First-principles data

We ran PBE on MnMoCN (space group P-6m2) (+1.12% shear strain between [0001] and [1-100]) and found that its magnetic moment is 0.6 μB/atom.
We ran LDA on WReS3Se (space group P3m1) and found that its magnetic moment is 0.1 μB/atom.
When intermetallic NiCu (space group Pm-3m) is calculated with r2SCAN, the magnetic moment is 0.1 μB/atom.
We ran PBE+U on CsKMnO3 (cesium potassium manganese oxide) (space group Cmcm) and found that its magnetic moment is 0.0 μB/atom.